At the rigid-ion Morse (force field) level, MgZnO2 (P3m1) shows a G_VRH of 34.36 GPa, a Young's modulus (Voigt–Reuss–Hill average) of 94.94 GPa, an elastic constant C11 of 190.8 GPa, an elastic constant C12 of 126.3 GPa, an elastic constant C13 of 110.3 GPa and an elastic constant C33 of 147.1 GPa. At the PET-OMAD-S+D3(BJ) (machine-learned potential) level, rhombohedral AsScSeTe2 (R3m, no. 160) shows a G_VRH of 35.10 GPa, a Young's modulus (Voigt–Reuss–Hill average) of 88.19 GPa, an elastic constant C11 of 96.27 GPa, an elastic constant C12 of 29.55 GPa, an elastic constant C13 of 47.62 GPa and an elastic constant C33 of 105.5 GPa. At the MACE-MPA-0 (machine-learned potential) level, rhombohedral CuZn4O5 (R3m, no. 160) shows a G_VRH of 33.06 GPa, a Young's modulus (Voigt–Reuss–Hill average) of 91.20 GPa, an elastic constant C11 of 190.0 GPa, an elastic constant C12 of 104.7 GPa, an elastic constant C13 of 85.83 GPa and an elastic constant C33 of 200.4 GPa. At the CHGNet 0.3.0 (machine-learned potential) level, Ta3SbN4O4 (Cm) shows a G_VRH of 46.16 GPa, a Young's modulus (Voigt–Reuss–Hill average) of 127.3 GPa, a ν_VRH of 0.379, an aggregate compressional wave velocity VP of 5.513 km s⁻¹, a vt (polycrystal) of 2.433 km s⁻¹ and an elastic-constant Debye temperature TD of 339.9 K.